DFT results

Q: What does r2SCAN meta-GGA give for TiSi2 (space group Fddd, no. 70) (C54, lattice parameters b < a < c, under purely uniaxial tensile stress in the [001] direction) (remark: past the first instability in r2SCAN)?
A: The shortest interatomic distance d(Ti–Si) at the highest stress for pairs that were neighbours before straining is 2.64 Å, the length of the longest original Ti–Si bond at the stress maximum is 2.95 Å, the minimum Si–Si distance at maximum stress among atoms that are neighbors in the unstrained crystal is 2.55 Å and the max. Si-Si interatomic distance at max. stress (zero-strain neighbor list) is 2.90 Å.